Calculated properties

At the GFN1-xTB (tight binding) level, trigonal SSeW in P-3m1 (-1.2% strain applied along the [1-100] axis) shows a lowest zone-center optical phonon frequency (negative if imaginary) of 22.97 cm^-1. At the RPBE level, KTlI2 in P-3m1 shows a lowest zone-center optical phonon frequency (negative if imaginary) of 20.38 cm^-1. At the r2SCAN level, tetragonal N2NbZr in P4/mmm shows a lowest zone-center optical phonon frequency (negative if imaginary) of 115.1 cm^-1. At the rVV10 level, orthorhombic ordered W0.25Mo0.75Te2 in Imm2 shows a lowest zone-center optical phonon frequency (negative if imaginary) of 22.28 cm^-1. At the PBEsol level, Li2Sn in Fm-3m shows a lowest zone-center optical phonon frequency (negative if imaginary) of 282.4 cm^-1. According to PBEsol, trigonal GeMgNP in P3m1 has a lowest zone-center optical phonon frequency (negative if imaginary) of 136.2 cm^-1, a mean clamped-ion dielectric constant of 8.049 and a long-wavelength refractive index n∞ averaged over polarisation directions of 2.837. According to PBEsol, anhydrite (CaSO4) in Cmcm (-4.5% biaxial strain in the (010) plane, other dimensions held) has a lowest zone-center optical phonon frequency (negative if imaginary) of 23.00 cm^-1, a mean clamped-ion dielectric constant of 2.865 and a long-wavelength refractive index n∞ averaged over polarisation directions of 1.692. In the lab, unstrained CaSO4 (anhydrite, Cmcm) shows an electronic permittivity of 2.5 (polycrystal, optical frequencies) and a refractive index of 1.57. At the PBEsol level, tetragonal SSbTh in P4/nmm shows a lowest zone-center optical phonon frequency (negative if imaginary) of 62.71 cm^-1. At the PBEsol+D3(BJ) level, trigonal ordered Hg0.5Cd0.5Se in P3m1 (at a pressure of 2 GPa) shows a lowest zone-center optical phonon frequency (negative if imaginary) of 14.02 cm^-1. At the PET-OMat-S (machine-learned potential) level, a nanosheet of Bi2SnTe4 shows a lowest zone-center optical phonon frequency (negative if imaginary) of 24.95 cm^-1. According to GFN1-xTB (tight binding), Pb6MgSe7 in R-3m has a lowest zone-center optical phonon frequency (negative if imaginary) of -42.09 cm^-1. According to r2SCAN+D3(BJ), monoclinic antimony(III) sulfide in C2/m ((001) plane strained biaxially by -1.5%) has a lowest zone-center optical phonon frequency (negative if imaginary) of 42.93 cm^-1, a mean clamped-ion dielectric constant of 9.437 and a long-wavelength refractive index n∞ averaged over polarisation directions of 3.072. Experiment gives unstrained Sb2S3 (Pnma) an electronic permittivity of 9.5 (along c, 320 K, infrared reflectance) and a refractive index of 3.308 (at 1550 nm, crystalline state, ellipsometry). At the PET-OMAD-S (machine-learned potential) level, tetragonal AgAsSr in P42/mmc shows a lowest zone-center optical phonon frequency (negative if imaginary) of -84.82 cm^-1. At the MACE-MPA-0 (machine-learned potential) level, RbMg2AsSe in I-4m2 shows a lowest zone-center optical phonon frequency (negative if imaginary) of 39.80 cm^-1. At the PBE level, trigonal ordered ZnS0.5Te0.5 in P3m1 shows a lowest zone-center optical phonon frequency (negative if imaginary) of 47.70 cm^-1. At the LDA level, cubic strontium hafnium oxide in Pm-3m (at a pressure of 20 GPa) shows a lowest zone-center optical phonon frequency (negative if imaginary) of -74.02 cm^-1, a mean clamped-ion dielectric constant of 4.408, a long-wavelength refractive index n∞ averaged over polarisation directions of 2.099 and a birefringence (ne − no) of 0.000. According to SevenNet-l3i5 (machine-learned potential), rhombohedral ordered In0.25Al0.75As0.25Sb0.75 in R3m has a lowest zone-center optical phonon frequency (negative if imaginary) of 29.74 cm^-1. According to LDA, 2H-tungsten(IV) selenide (at a pressure of 2 GPa) has a lowest zone-center optical phonon frequency (negative if imaginary) of 32.92 cm^-1. At the SevenNet-l3i5 (machine-learned potential) level, orthorhombic NbO6P2 in Pbca shows a lowest zone-center optical phonon frequency (negative if imaginary) of -247.6 cm^-1. According to PET-OMat-S (machine-learned potential), Cd3Be2S5 in R3m has a lowest zone-center optical phonon frequency (negative if imaginary) of 32.82 cm^-1. At the LDA level, α-quartz silicon(IV) oxide in P3121 ((0001) plane strained biaxially by +2.25%) shows a lowest zone-center optical phonon frequency (negative if imaginary) of 123.4 cm^-1. At the PET-MAD-S 1.6+D3(BJ) (machine-learned potential) level, rhombohedral Bi3SbSe6 in R3m shows a lowest zone-center optical phonon frequency (negative if imaginary) of 18.49 cm^-1. At the MACE-MPA-0 (machine-learned potential) level, hexagonal AgBiNi3 in P-6m2 shows a lowest zone-center optical phonon frequency (negative if imaginary) of 27.38 cm^-1. According to PBEsol, wurtzite aluminium nitride (-1% strain applied along the [0001] axis) has a lowest zone-center optical phonon frequency (negative if imaginary) of 237.7 cm^-1.